Computed values

When an O₂Si≡Si• centre near the SiO2/Si(111) interface (1.4 Å into the amorphous SiO2 from interface 1, total charge 0, reaction: Si-H + H2O → Si-OH + H2) is calculated with r2SCAN+rVV10 (remark: one path at one site in one model; not checked against measurements), the energy of the initial state relative to the neutral passivated site alone and H2O in the gas is -0.35 eV, the energy of the transition state relative to the neutral passivated site alone and H2O in the gas is 1.23 eV and the energy of the final state relative to the neutral passivated site alone and H2O in the gas is -0.92 eV.